Relaxed structures from a DFT study of Si on Sb's site at the Sb core of the 30° Shockley partial in AlSb (F-43m)

They can include metastable forms and reference structures, such as a clean host or a free molecule. Learned potentials proposed many of the starting structures, and made any amorphous part.

The defect in the dipole's cell (Al288Sb287Si, charge -3), relaxed in r2SCAN:
576
Lattice="23.3494 -21.4254 1.0394 22.1577 21.4254 -0.9375 0 0 17.4789" pbc="T T T"
Sb 13.61 10.242 -0.396
Al 16.15 11.126 -0.261
Al 31.298 11.161 -0.328
Sb 18.726 6.677 -0.211
Sb 26.312 6.674 -0.178
Al 21.253 7.562 -0.176
Al 28.826 7.567 -0.237
Sb 21.23 10.237 -0.189
Sb 28.795 10.236 -0.24
Al 23.756 11.129 -0.183
Sb 16.179 13.81 -0.232
Al 18.719 14.696 -0.154
Al 26.285 14.704 -0.174
Al 18.785 4 -0.141
Al 26.383 4.002 -0.119
Sb 23.762 13.803 -0.142
Sb 18.783 17.373 -0.061
Sb 26.315 17.372 -0.084
Al 16.539 0.434 0.025
Al 21.323 18.28 -0.033
Sb 14.09 -0.499 0.096
Al 14.125 -3.17 0.289
Al 29.265 -3.119 0.254
Sb 31.91 -7.565 0.427
Sb 34.461 -3.909 0.418
Al 11.689 -6.841 0.473
Al 34.442 -6.616 0.527
Sb 11.695 -4.226 0.469
Sb 9.141 -7.617 0.647
Al 6.669 -3.126 0.788
Al 37.023 -3.063 0.912
Sb 6.743 -0.45 1.002
Al 4.29 0.462 1.059
Sb 44.861 -0.463 1.167
Al 42.376 0.45 1.233
Sb 4.623 3.127 1.341
Sb 37.187 -0.401 1.367
Al 7.217 3.948 1.444
Sb 7.25 6.647 1.524
Al 37.576 4.086 1.617
Sb 37.618 6.747 1.655
Al 9.795 7.528 1.714
Sb 12.44 3.045 1.836
Sb 35.068 3.263 1.81
Al 32.586 7.629 1.804
Sb 32.571 10.284 1.829
Al 12.341 11.164 1.764
Sb 10.436 -0.681 1.86
Sb 14.91 6.669 1.87
Sb 30.093 6.683 1.939
Sb 17.428 10.242 1.937
Al 14.956 3.982 1.955
Al 30.155 4.009 2.005
Sb 22.529 6.675 2.016
Al 17.44 7.561 1.96
Al 25.048 7.565 2.007
Sb 25.019 10.238 1.998
Al 19.961 11.128 1.994
Al 27.538 11.133 1.954
Sb 19.977 13.806 2.033
Sb 27.537 13.8 1.992
Sb 32.735 -0.451 2.121
Sb 20.08 3.114 2.064
Sb 27.65 3.109 2.071
Al 22.596 4.001 2.079
Al 22.507 14.7 2.052
Sb 22.554 17.374 2.145
Al 25.082 18.284 2.12
Sb 17.773 -0.457 2.242
Sb 25.299 -0.46 2.221
Al 12.812 0.395 2.238
Al 20.258 0.443 2.222
Al 27.807 0.436 2.183
Sb 20.394 -18.295 2.399
Al 22.921 -17.394 2.368
Sb 22.992 -14.716 2.447
Al 22.989 -6.689 2.45
Sb 22.928 -4.016 2.374
Al 17.882 -3.129 2.385
Al 25.447 -3.131 2.381
Al 17.974 -13.801 2.506
Al 25.526 -13.83 2.464
Sb 17.977 -11.133 2.53
Sb 25.548 -11.15 2.489
Al 28.085 -10.274 2.547
Al 20.494 -10.247 2.484
Sb 20.47 -7.575 2.463
Sb 28.072 -7.592 2.508
Al 15.432 -6.71 2.53
Sb 15.394 -4.044 2.47
Sb 30.561 -4.013 2.483
Al 33.087 -3.076 2.534
Al 12.948 -10.305 2.65
Al 30.604 -6.693 2.587
Al 10.442 -3.255 2.61
Al 35.05 0.724 2.619
Sb 33.165 -11.192 2.698
Sb 12.945 -7.662 2.655
Sb 35.713 -7.56 2.744
Al 7.893 -6.716 2.852
Sb 7.909 -4.061 2.929
Al 38.262 -6.703 2.982
Sb 38.319 -4.022 3.072
Al 40.883 -3.144 3.173
Sb 3.035 -0.459 3.22
Al 8.236 0.331 3.151
Al 0.56 0.455 3.292
Sb 41.136 -0.473 3.404
Al 38.644 0.402 3.507
Sb 8.528 3.008 3.617
Sb 38.797 3.105 3.753
Sb 11.079 6.593 3.924
Al 36.367 7.625 3.863
Al 11.094 3.875 3.97
Al 33.866 4.188 4.006
Sb 33.828 6.826 3.997
Al 13.605 7.541 4.031
Sb 13.611 10.243 3.974
Al 31.312 11.158 4.035
Al 28.832 7.578 4.129
Sb 28.8 10.246 4.127
Al 16.148 11.133 4.111
Sb 16.172 13.819 4.142
Sb 16.269 3.109 4.176
Sb 31.423 3.112 4.178
Al 18.789 4.001 4.231
Al 26.381 4.002 4.249
Sb 18.729 6.678 4.159
Sb 26.319 6.676 4.19
Al 21.255 7.563 4.195
Sb 21.234 10.239 4.18
Al 23.759 11.133 4.187
Sb 23.769 13.806 4.224
Al 18.713 14.699 4.222
Al 26.292 14.709 4.191
Al 31.515 0.416 4.331
Sb 23.872 3.109 4.276
Sb 18.769 17.376 4.323
Sb 26.339 17.379 4.271
Al 21.31 18.281 4.346
Sb 21.527 -0.452 4.42
Sb 29.016 -0.459 4.414
Al 16.478 0.437 4.396
Al 24.029 0.437 4.398
Sb 24.164 -18.292 4.546
Sb 14.003 -0.472 4.484
Al 19.143 -17.397 4.602
Al 26.715 -17.4 4.569
Al 21.734 -13.824 4.64
Sb 24.258 -7.582 4.646
Al 19.204 -6.685 4.649
Sb 19.147 -4.015 4.581
Sb 26.728 -4.026 4.592
Al 14.109 -3.145 4.637
Al 21.653 -3.124 4.55
Al 29.252 -3.123 4.633
Sb 19.213 -14.717 4.676
Sb 26.786 -14.719 4.651
Al 29.341 -13.864 4.738
Sb 29.365 -11.168 4.744
Sb 21.75 -11.145 4.669
Al 24.277 -10.259 4.67
Al 16.719 -10.245 4.728
Sb 16.695 -7.58 4.715
Al 26.787 -6.702 4.677
Sb 14.211 -11.148 4.828
Sb 31.915 -7.566 4.796
Al 11.671 -6.747 4.825
Sb 11.642 -4.101 4.824
Sb 34.479 -3.909 4.783
Al 31.902 -10.266 4.858
Al 34.448 -6.617 4.893
Sb 9.147 -7.61 5.011
Al 6.699 -3.111 5.149
Al 35.109 0.723 5.235
Al 37.062 -3.099 5.262
Sb 6.827 -0.441 5.333
Al 4.348 0.449 5.384
Sb 44.809 -0.461 5.569
Al 42.317 0.447 5.643
Sb 37.42 -0.471 5.719
Sb 4.637 3.119 5.699
Al 7.238 3.916 5.803
Sb 7.26 6.625 5.882
Al 37.603 4.089 5.958
Sb 37.627 6.75 6.027
Sb 35.112 3.24 6.135
Al 9.802 7.518 6.076
Al 12.341 11.163 6.134
Sb 10.285 -0.61 6.18
Sb 12.437 3.033 6.223
Sb 14.908 6.668 6.242
Al 32.58 7.647 6.209
Sb 32.567 10.302 6.216
Al 14.947 3.98 6.33
Al 30.145 4.018 6.343
Sb 30.089 6.693 6.309
Al 17.439 7.56 6.329
Sb 17.43 10.241 6.304
Al 27.539 11.136 6.323
Sb 20.078 3.116 6.438
Sb 27.642 3.112 6.441
Sb 22.53 6.675 6.387
Al 25.05 7.566 6.375
Sb 25.02 10.239 6.367
Al 19.963 11.127 6.363
Sb 19.984 13.804 6.4
Sb 27.537 13.804 6.36
Al 22.514 14.701 6.418
Sb 32.955 -0.39 6.474
Al 22.596 4 6.451
Sb 22.571 17.375 6.506
Al 25.101 18.286 6.478
Sb 25.266 -0.462 6.614
Sb 17.745 -0.449 6.605
Al 12.661 0.363 6.646
Al 20.241 0.443 6.587
Al 27.764 0.438 6.584
Al 22.912 -17.395 6.741
Sb 20.382 -18.297 6.773
Sb 22.99 -14.716 6.818
Al 25.524 -13.826 6.834
Sb 20.465 -7.572 6.841
Al 22.985 -6.689 6.825
Sb 15.367 -4.018 6.835
Sb 22.921 -4.016 6.753
Sb 30.587 -3.991 6.847
Al 17.863 -3.12 6.753
Al 25.439 -3.132 6.757
Al 17.979 -13.796 6.876
Sb 17.977 -11.127 6.907
Sb 25.551 -11.145 6.858
Al 28.089 -10.267 6.913
Al 20.494 -10.244 6.859
Sb 28.084 -7.582 6.875
Al 15.418 -6.686 6.898
Al 33.118 -3.042 6.891
Al 12.937 -10.264 7.018
Sb 12.92 -7.61 7.011
Al 30.617 -6.677 6.953
Al 10.398 -3.109 7.004
Sb 33.167 -11.2 7.064
Sb 35.709 -7.56 7.116
Al 7.891 -6.707 7.215
Sb 7.907 -4.055 7.3
Al 38.256 -6.699 7.364
Sb 38.303 -4.016 7.471
Al 40.865 -3.134 7.558
Sb 3.082 -0.457 7.558
Al 8.266 0.333 7.598
Al 0.604 0.453 7.64
Sb 41.05 -0.457 7.828
Al 38.548 0.476 7.966
Sb 8.515 3.022 8.009
Sb 38.783 3.151 8.136
Al 36.362 7.632 8.23
Al 11.081 3.883 8.342
Al 33.864 4.069 8.349
Sb 11.077 6.599 8.296
Sb 13.613 10.244 8.343
Sb 33.852 6.739 8.355
Al 13.604 7.544 8.401
Al 31.301 11.182 8.407
Sb 16.261 3.109 8.549
Sb 31.389 3.14 8.535
Sb 18.726 6.679 8.53
Al 28.827 7.575 8.502
Sb 28.798 10.247 8.498
Al 16.152 11.128 8.479
Sb 16.182 13.812 8.508
Al 31.601 0.476 8.616
Sb 23.869 3.108 8.65
Al 18.78 4.001 8.603
Al 26.381 4.004 8.622
Sb 26.313 6.678 8.563
Al 21.253 7.563 8.565
Sb 21.233 10.24 8.551
Al 23.758 11.133 8.556
Sb 23.768 13.807 8.595
Al 18.723 14.698 8.587
Al 26.291 14.71 8.56
Sb 26.333 17.38 8.644
Sb 29.095 -0.45 8.746
Sb 18.791 17.374 8.681
Al 21.334 18.281 8.71
Sb 21.482 -0.451 8.804
Al 16.452 0.436 8.771
Al 23.991 0.435 8.782
Sb 24.175 -18.293 8.907
Al 26.725 -17.401 8.925
Al 21.634 -3.123 8.923
Sb 13.972 -0.458 8.865
Al 19.146 -17.393 8.98
Sb 19.215 -14.714 9.047
Sb 26.791 -14.72 9.014
Al 21.737 -13.823 9.012
Sb 21.756 -11.145 9.038
Al 24.282 -10.258 9.04
Sb 24.266 -7.581 9.014
Al 19.187 -6.68 9.022
Al 26.795 -6.698 9.043
Sb 19.122 -4.007 8.955
Sb 26.74 -4.019 8.957
Al 14.088 -3.126 9.017
Al 29.267 -3.118 8.994
Al 29.345 -13.865 9.09
Sb 29.366 -11.17 9.106
Al 16.705 -10.237 9.098
Sb 16.673 -7.568 9.088
Sb 14.189 -11.126 9.2
Al 31.903 -10.27 9.223
Sb 31.912 -7.569 9.165
Al 11.659 -6.706 9.199
Sb 11.614 -4.062 9.192
Sb 34.462 -3.911 9.157
Al 34.442 -6.618 9.266
Sb 9.142 -7.592 9.38
Al 6.694 -3.121 9.523
Al 37.023 -3.065 9.653
Sb 6.795 -0.447 9.721
Al 4.327 0.455 9.761
Sb 44.881 -0.464 9.928
Al 42.391 0.446 9.984
Sb 37.188 -0.404 10.108
Sb 4.629 3.125 10.067
Al 7.217 3.959 10.163
Sb 7.251 6.656 10.251
Al 37.578 4.085 10.356
Sb 37.621 6.746 10.393
Al 9.8 7.525 10.446
Sb 35.069 3.264 10.549
Al 32.587 7.644 10.543
Al 12.343 11.163 10.504
Sb 12.426 3.039 10.596
Sb 14.905 6.669 10.613
Sb 32.567 10.303 10.568
Sb 10.274 -0.589 10.664
Al 14.936 3.981 10.701
Al 30.157 4.015 10.744
Sb 30.095 6.692 10.678
Al 17.436 7.56 10.701
Al 25.044 7.564 10.748
Sb 17.429 10.242 10.677
Sb 25.017 10.236 10.738
Al 19.962 11.13 10.734
Al 27.536 11.135 10.693
Sb 27.533 13.802 10.73
Sb 20.066 3.112 10.809
Sb 27.652 3.113 10.81
Al 22.586 3.996 10.822
Sb 22.524 6.672 10.758
Sb 19.984 13.809 10.773
Al 22.516 14.705 10.792
Sb 32.737 -0.451 10.858
Al 27.809 0.439 10.921
Sb 22.576 17.38 10.885
Al 25.111 18.29 10.858
Sb 25.301 -0.459 10.958
Sb 17.675 -0.443 11.012
Al 20.189 0.438 10.974
Sb 20.401 -18.298 11.139
Al 22.928 -17.397 11.107
Sb 22.926 -4.016 11.113
Al 17.838 -3.113 11.132
Al 25.446 -3.131 11.121
Al 12.654 0.374 11.05
Sb 22.998 -14.719 11.186
Al 17.975 -13.8 11.245
Al 25.531 -13.833 11.203
Sb 25.551 -11.152 11.228
Al 20.495 -10.246 11.223
Sb 20.469 -7.574 11.201
Sb 28.075 -7.593 11.244
Al 22.989 -6.689 11.189
Sb 15.337 -4.003 11.221
Sb 30.563 -4.014 11.221
Sb 17.977 -11.13 11.268
Al 28.088 -10.276 11.279
Al 15.399 -6.671 11.276
Al 30.606 -6.694 11.324
Al 33.088 -3.077 11.272
Sb 33.168 -11.194 11.435
Al 12.922 -10.221 11.395
Sb 12.886 -7.552 11.409
Al 10.387 -3.098 11.397
Al 35.05 0.724 11.356
Sb 35.714 -7.56 11.483
Al 7.887 -6.714 11.589
Al 38.263 -6.703 11.722
Sb 7.907 -4.066 11.669
Sb 38.322 -4.022 11.813
Al 40.887 -3.145 11.914
Al 8.207 0.394 11.922
Sb 3.12 -0.453 11.972
Al 0.622 0.448 12.042
Sb 41.14 -0.474 12.147
Al 38.647 0.4 12.247
Sb 8.486 3.063 12.367
Sb 38.801 3.101 12.489
Al 36.363 7.636 12.589
Al 11.065 3.883 12.712
Al 33.866 4.191 12.743
Sb 11.071 6.6 12.668
Sb 33.827 6.83 12.733
Sb 13.61 10.241 12.715
Al 13.6 7.539 12.774
Al 31.312 11.167 12.778
Sb 16.242 3.1 12.922
Sb 31.424 3.114 12.915
Sb 18.719 6.67 12.901
Sb 26.319 6.677 12.929
Al 21.246 7.558 12.936
Al 28.832 7.582 12.868
Sb 21.231 10.235 12.92
Sb 28.801 10.252 12.867
Al 16.148 11.132 12.851
Al 23.757 11.131 12.927
Sb 16.174 13.819 12.882
Al 26.297 14.709 12.934
Sb 23.872 3.108 13.014
Al 18.769 3.99 12.976
Al 26.381 4.002 12.988
Sb 23.772 13.806 12.966
Al 18.716 14.699 12.961
Sb 26.349 17.382 13.021
Sb 21.519 -0.454 13.142
Sb 29.02 -0.46 13.148
Al 24.024 0.436 13.129
Al 31.518 0.416 13.067
Sb 18.776 17.377 13.062
Al 21.319 18.281 13.082
Al 16.35 0.427 13.192
Sb 24.177 -18.295 13.284
Al 19.148 -17.4 13.339
Al 26.726 -17.405 13.301
Sb 19.136 -4.014 13.308
Sb 26.731 -4.029 13.327
Al 21.644 -3.125 13.284
Sb 13.828 -0.452 13.345
Sb 19.217 -14.72 13.411
Sb 26.792 -14.722 13.39
Al 21.739 -13.827 13.378
Sb 21.755 -11.148 13.404
Al 24.281 -10.262 13.408
Sb 16.687 -7.574 13.44
Sb 24.261 -7.585 13.382
Al 19.198 -6.684 13.382
Al 26.791 -6.705 13.414
Al 14.054 -3.115 13.41
Al 29.254 -3.124 13.37
Al 29.341 -13.853 13.467
Sb 29.365 -11.161 13.479
Sb 14.204 -11.133 13.541
Al 16.715 -10.239 13.459
Sb 31.916 -7.564 13.534
Sb 34.479 -3.909 13.522
Al 31.904 -10.264 13.594
Al 11.621 -6.63 13.612
Al 34.449 -6.617 13.632
Sb 11.548 -3.955 13.654
Sb 9.136 -7.599 13.757
Al 6.723 -3.14 13.903
Al 37.062 -3.099 14
Al 35.106 0.725 13.971
Sb 6.94 -0.471 14.113
Al 4.444 0.443 14.159
Sb 44.83 -0.46 14.302
Al 42.331 0.447 14.379
Sb 4.643 3.122 14.443
Sb 37.416 -0.471 14.456
Al 7.217 3.976 14.545
Sb 7.253 6.668 14.626
Al 37.603 4.088 14.689
Sb 37.628 6.748 14.749
Al 9.8 7.534 14.817
Sb 35.112 3.241 14.871
Al 32.58 7.644 14.947
Al 12.342 11.167 14.874
Sb 12.374 2.989 14.972
Sb 14.888 6.64 14.985
Sb 30.088 6.691 15.047
Sb 17.422 10.229 15.044
Sb 32.566 10.297 14.954
Al 14.904 3.942 15.072
Al 30.146 4.016 15.08
Sb 22.529 6.673 15.125
Al 17.422 7.543 15.07
Al 25.048 7.563 15.114
Sb 25.018 10.236 15.106
Al 19.957 11.12 15.102
Al 27.537 11.132 15.065
Sb 19.982 13.798 15.139
Sb 27.533 13.799 15.107
Sb 32.954 -0.39 15.212
Sb 20.079 3.112 15.173
Sb 27.643 3.111 15.178
Al 22.596 3.998 15.189
Al 22.512 14.699 15.159
Sb 22.57 17.374 15.247
Al 25.102 18.286 15.223
Sb 17.758 -0.459 15.319
Sb 25.271 -0.464 15.34
Al 20.249 0.44 15.31
Al 27.767 0.437 15.317
Sb 20.388 -18.297 15.512
Al 22.919 -17.398 15.479
Sb 22.924 -4.019 15.481
Al 17.863 -3.129 15.488
Al 25.442 -3.135 15.491
Sb 22.993 -14.718 15.557
Al 17.98 -13.799 15.608
Al 25.528 -13.828 15.573
Sb 17.979 -11.131 15.634
Sb 25.552 -11.147 15.598
Al 20.496 -10.247 15.591
Sb 20.469 -7.576 15.569
Sb 28.084 -7.583 15.615
Al 15.422 -6.698 15.632
Al 22.987 -6.692 15.558
Sb 15.368 -4.034 15.562
Sb 30.587 -3.991 15.585
Al 33.118 -3.041 15.63
Al 12.444 0.319 15.593
Al 12.937 -10.276 15.737
Al 28.09 -10.268 15.653
Sb 12.923 -7.624 15.72
Al 30.617 -6.677 15.692
Sb 33.167 -11.188 15.806
Sb 35.71 -7.556 15.856
Al 7.888 -6.72 15.967
Al 10.384 -3.064 15.965
Al 38.256 -6.698 16.103
Sb 7.906 -4.071 16.072
Sb 38.302 -4.015 16.209
Al 40.864 -3.133 16.293
Sb 3.106 -0.455 16.3
Al 8.193 0.355 16.381
Al 0.62 0.453 16.375
Si 10.379 -0.678 16.603
Sb 41.045 -0.454 16.555
Al 38.544 0.48 16.7
Sb 8.477 3.048 16.739
Sb 38.781 3.155 16.872
Sb 11.068 6.609 17.04
Al 36.367 7.612 16.956
Al 11.051 3.898 17.076
Al 33.863 4.063 17.087
Sb 33.852 6.733 17.092
Al 13.599 7.541 17.142
Sb 16.267 3.1 17.28
Sb 31.387 3.137 17.274
Al 31.599 0.474 17.356
Sb 23.873 3.107 17.385
Sb 21.508 -0.455 17.52
Sb 29.092 -0.451 17.485
Al 24.009 0.433 17.511
Sb 24.176 -18.293 17.651
Al 19.145 -17.391 17.716
Al 26.725 -17.404 17.67
Al 21.736 -13.823 17.749
Sb 19.14 -4.02 17.679
Sb 26.739 -4.02 17.695
Al 21.647 -3.127 17.654
Sb 19.213 -14.712 17.784
Sb 26.79 -14.721 17.757
Al 29.341 -13.857 17.845
Sb 21.755 -11.145 17.775
Al 16.712 -10.254 17.829
Al 24.281 -10.258 17.778
Sb 16.689 -7.587 17.812
Sb 24.264 -7.58 17.751
Al 19.198 -6.69 17.753
Al 26.794 -6.699 17.783
Sb 14.2 -11.153 17.913
Sb 29.364 -11.164 17.853
Al 31.901 -10.265 17.966
